| compound | space group | system | functional | density of electronic states g(E) within roughly 0.2 eV on either side of the Fermi level [states/eV per atom] |
|---|---|---|---|---|
| Ti₂VSi₂ | P4/mbm | +0.5% uniaxial strain along [110] | optB86b-vdW | 0.561 |
| ScLa₂Al₂ | Cmmm | - | HSE06 hybrid DFT | 0.648 |